First-principles data

LaAl$_{2}$Ge$_{2}$ (P$\bar{3}$m1)
functional: linear response in r2SCAN
electron-phonon coupling λ: 0.38

B2 ScAl (Pm$\bar{3}$m)
functional: linear response in PBEsol
electron-phonon coupling λ: 0.17

ThPt$_{3}$B (P4mm)
functional: linear response in PBEsol
electron-phonon coupling λ: 0.44

Zr$_{3}$Ge (Pm$\bar{3}$n)
functional: linear response in PBEsol
electron-phonon coupling λ: 1.09

Pb$_{2}$InSnTe$_{4}$ (R$\bar{3}$m)
functional: linear response in PBEsol
electron-phonon coupling λ: 0.79

CaLaIn$_{2}$ (I4/mmm)
functional: linear response in PBEsol
electron-phonon coupling λ: 0.34

CaYH$_{4}$ (P4/mmm)
functional: linear response in PBEsol
electron-phonon coupling λ: 0.24

AgAu (P$\bar{6}$m2)
functional: linear response in PBEsol
electron-phonon coupling λ: 0.19

ScRh3H2 (R3m)
functional: linear response in PBEsol
electron-phonon coupling λ: 0.33

CsCl-type CaPd
functional: linear response in PBEsol
electron-phonon coupling λ: 0.14

pyrite-type PtBi$_{2}$ (Pa$\bar{3}$)
functional: linear response in PBEsol
electron-phonon coupling λ: 0.25

LaPdSn$_{3}$ (I4mm)
functional: linear response in r2SCAN
electron-phonon coupling λ: 0.33

YbPtSn (P$\bar{6}$2m)
functional: linear response in PBEsol
electron-phonon coupling λ: 0.24

YPdCu$_{4}$ (F$\bar{4}$3m)
functional: linear response in PBEsol
electron-phonon coupling λ: 0.34

Th2SnTe (R-3m)
functional: linear response in PBEsol
electron-phonon coupling λ: 0.34

LaPt3Si (P4mm)
functional: linear response in PBEsol
electron-phonon coupling λ: 0.51

Ti$_{3}$NbAu$_{2}$C$_{2}$ (P3m1)
functional: linear response in PBEsol
electron-phonon coupling λ: 0.56

NbS (I4$_{1}$md)
functional: linear response in PBEsol
electron-phonon coupling λ: 0.66

MgPd$_{2}$Cu (I4/mmm)
functional: linear response in PBEsol
electron-phonon coupling λ: 0.10

Nb6AlTe (Pm-3)
functional: linear response in r2SCAN
electron-phonon coupling λ: 1.48

Sc$_{2}$ReTc$_{3}$ (P6$_{3}$/mmc)
functional: linear response in PBEsol
electron-phonon coupling λ: 1.09

C16 Zr$_{2}$Ni (I4/mcm)
functional: linear response in PBEsol
electron-phonon coupling λ: 0.77

L12 MgAl$_{3}$
functional: linear response in PBEsol
electron-phonon coupling λ: 0.40

ScNiGa5 (P4/mmm)
functional: linear response in PBEsol
electron-phonon coupling λ: 0.39

SrAsH (Cmcm)
functional: linear response in PBEsol
electron-phonon coupling λ: 0.74

Li$_{5}$Ge$_{2}$ (R$\bar{3}$m)
functional: linear response in PBEsol
electron-phonon coupling λ: 0.26

ZrTc$_{2}$Sn (Fm$\bar{3}$m)
functional: linear response in PBEsol
electron-phonon coupling λ: 0.55

TiIrSi (Pnma)
functional: linear response in PBEsol
electron-phonon coupling λ: 0.71

cubic Laves phase HfW$_{2}$
functional: linear response in PBEsol
electron-phonon coupling λ: 0.21

Tc$_{2}$RuC (P$\bar{3}$m1)
functional: linear response in r2SCAN
electron-phonon coupling λ: 0.51

Li4Ca3Si4 (Immm)
functional: linear response in PBEsol
electron-phonon coupling λ: 0.80

LuRu$_{2}$Si$_{2}$ (I4/mmm)
functional: linear response in PBEsol
electron-phonon coupling λ: 0.31